First-principles data

With DD-r2SCAN, we obtain for a F<sub>O</sub> center in monoclinic hafnium oxide (on O bonded to 3 Hf at 2.08 Å on average, magnetization 1 μB per cell at charge 0 and 0 μB per cell at charge -1) a mass-weighted displacement ΔQ between the charge states (0/-1) of 2.32 amu^½ Å and a largest displacement of an atom between the charge states (0/-1) of 0.13 Å.
With HISS, we obtain for a Sc<sub>i</sub> center in diamond cubic silicon (Fd-3m, #227) (spin state with total moment 1 μB for defect charge +2 and 2 μB for defect charge +1) (remark: the spin is unsure) a mass-weighted displacement ΔQ between the charge states (+2/+1) of 0.87 amu^½ Å and a largest displacement of an atom between the charge states (+2/+1) of 0.06 Å.
Calculations on a Fe<sub>Si</sub> center in quartz (silica) (P3<sub>2</sub>21, #154) (spin state with total moment 5 μB for defect charge -1 and 4 μB for defect charge -2) with r2SCAN meta-GGA yield a mass-weighted displacement ΔQ between the charge states (-1/-2) of 2.56 amu^½ Å and a largest displacement of an atom between the charge states (-1/-2) of 0.21 Å.
With HSE06 hybrid DFT, we obtain for Sb on Si's site in beta-Si3N4 (P63/m) (net spin 1 μB at charge 0 and 0 μB at charge -1, in a metastable form at charge 0) (remark: it has rearranged away from the named sites; one charge is never the lowest (negative U)) a mass-weighted displacement ΔQ between the charge states (0/-1) of 1.11 amu^½ Å and a largest displacement of an atom between the charge states (0/-1) of 0.11 Å.